DFT results

Calculations on an O atom (bonded to 1 In and 2 Ga; 2.93 Å from the defect) at interstitial H (charge +1; as a hydroxyl; nearest metals Ga at 2.4 Å, Ga at 2.4 Å, Ga at 2.4 Å, In at 2.8 Å and In at 2.9 Å) in a-In-Ga-O (cation ratio In:Ga = 2:1) with HSE06 on r2SCAN geometries (remark: such values missed their lab check; a learned potential made the glass) yield a quadrupole coupling C_Q of ¹⁷O of 4.69 MHz.